InCl (indium chloride) (F4̄3m); r2SCAN+rVV10; density: 2.91 g/cc; energy relative to competing phases: 265 meV per atom; E_coh per atom: 2.73 eV atom⁻¹; vs experiment: InCl (P213): cohesive energy 2.95 eV per atom; InCl (phase not stated): density 4.19 g/cm³ (cubic)
Ag₁₆Al₁₅SbTe₈S₂₄ (P1), spin polarisation off; r2SCANh; density: 4.45 g/cc
CsPt₂CuSi (cesium platinum copper silicide) (I4mm); r²SCAN; density: 8.38 g/cc; E_coh per atom: 4.34 eV atom⁻¹; DOS at EF: 0.272 per eV per atom
Sb₃AtI₉Br₅Cl₁₈ (P1); rev-vdW-DF2; density: 3.77 g/cc; energy relative to competing phases: 30 meV per atom
Ni₂ZrSb (nickel zirconium antimonide) (Fm3̄m); r²SCAN; density: 8.91 g/cc; energy relative to competing phases: 197 meV per atom; E_coh per atom: 4.80 eV atom⁻¹; DOS at EF: 0.35 per eV per atom
BaScHf₃Ta₂Sb₃S₁₈ (P321); r²SCAN; density: 4.04 g/cc; E_coh per atom: 4.92 eV atom⁻¹
NaCaOF (P4/mmm); r²SCAN; density: 3.04 g/cc; E_coh per atom: 4.52 eV atom⁻¹
BaIr2P2 (P3221); r2SCAN+rVV10; density: 10.00 g/cc; energy relative to competing phases: 21 meV per atom; E_coh per atom: 5.88 eV atom⁻¹
Zr-Al compound Zr₃Al (I4/mmm); r²SCAN; density: 5.89 g/cc; energy relative to competing phases: 34 meV per atom; E_coh per atom: 5.44 eV atom⁻¹; DOS at EF: 0.94 per eV per atom; vs experiment: Zr3Al (Pm-3m): density 5.971 g/cm³ (X-ray density)
Bi₃Sb₂Se₂ (R3̄m); r2SCAN+D4; density: 8.02 g/cc
Ir8O (P-3m1); r²SCAN; density: 19.57 g/cc; energy relative to competing phases: 373 meV per atom; E_coh per atom: 6.43 eV atom⁻¹; DOS at EF: 0.96 per eV per atom
La-Th-Sc compound LaTh₂Sc (P4/mmm); r²SCAN; density: 8.54 g/cc; energy relative to competing phases: 90 meV per atom; E_coh per atom: 4.87 eV atom⁻¹; DOS at EF: 1.44 per eV per atom
Nb-Mn-Co compound NbMnCo₂ (Imm2); r²SCAN; density: 8.31 g/cc; energy relative to competing phases: 160 meV per atom; E_coh per atom: 4.83 eV atom⁻¹; DOS at EF: 0.61 per eV per atom
NaCa₂YTe₄ (sodium calcium yttrium telluride) (P2/m); r2SCAN+rVV10; density: 4.67 g/cc; energy relative to competing phases: 35 meV per atom; E_coh per atom: 4.21 eV atom⁻¹
TaReO₆ (tantalum rhenium oxide) (P2₁); BEEF-vdW; density: 6.74 g/cc; energy relative to competing phases: 34 meV per atom
Sc₆Ta₂C₇ (scandium tantalum carbide) (Fm3̄m); LDA; density: 6.49 g/cc; energy relative to competing phases: 34 meV per atom; DOS at EF: 0.35 per eV per atom